Calculated properties

When the etch step *AlF2 + *O + HF(g) + H2O(g) → *AlF2-F + *O-H + H2O(g) (HF splitting its H-F bond over AlF2 and O, with H2O as the proton's relay) on amorphous Al2O3 slab carrying 7.2 F atoms per nm² of surface (one Al at the site, starting with bonds of 1.65 and 1.72 Å to F and of 1.79 and 1.82 Å to O, simulation cell of 1.11 nm²) is calculated with r2SCAN+rVV10 (remark: not checked against measurements; a higher saddle may lie on the way; one patch of a glass that a learned potential made; one site of one small amorphous model; other bonds change too; the barrier may be largely the molecule's release from another site; the saddle covers only a later part of the step; the surface is metastable, as it has a lower form), the activation energy E_a with respect to the adsorbed reactant state is 0.57 eV and the transition-state energy relative to the separated reactants is -1.71 eV. When the reaction Si2H6(g) → SiH3* + SiH3* (dissociative adsorption; SiH3 goes to the Si atom and SiH3 to the Ge atom) at the two atoms of one dimer (bare Si and bare Ge) on otherwise H-covered Si(001) with a (2×1) reconstruction (surface cell area 2.36 nm²) is calculated with rev-vdW-DF2//r2SCAN+rVV10 (remark: r2SCAN+rVV10 missed its lab check on barriers), the energy barrier measured from the adsorbed state is 0.70 eV, the transition-state energy relative to the separated reactants is 0.18 eV, the ΔE‡_rev is 2.35 eV and the overall energy barrier (largest rise from any state to a later one) is 0.70 eV. When the reaction CHO2* + H2 → HCOOH + H* at a full inhibitor layer of HCOOH (bound by HCOOH + OH* → CHO2* + H2O; 1.4 per nm²) on SiOCH model surface of methylated a-SiO2 (2.8 Si-CH3/nm², 1.4 OH/nm²) (1.45 nm² surface unit cell) is calculated with optB88-vdW//r2SCAN+rVV10 (remark: r2SCAN+rVV10 missed its lab check on layers' densities and losses; one patch of a glass that a learned potential made; the slab may have a lower form), the reaction barrier from the adsorbed state is 1.89 eV, the transition-state energy relative to the separated reactants is 1.76 eV, the final-state energy with products adsorbed, relative to reactants at infinite separation is 0.67 eV, the reaction energy from the separated reactants to the separated products is 1.02 eV and the E_des of the gaseous product is 0.36 eV. When the reaction H(g) + H* → H2(g) (abstraction by a radical) at a surface C atom on H-covered diamond(001)-2×1 (surface cell area 1.01 nm²) is calculated with RPBE//r2SCAN+rVV10 (remark: r2SCAN+rVV10 missed its lab check on barriers), the energy barrier measured from the adsorbed state is 0.11 eV, the transition-state energy relative to the separated reactants is 0.20 eV, the ΔE‡_rev (adsorbed products) is 0.33 eV and the overall barrier height, largest energy difference between any state and a later, higher one, counting desorption is 0.20 eV.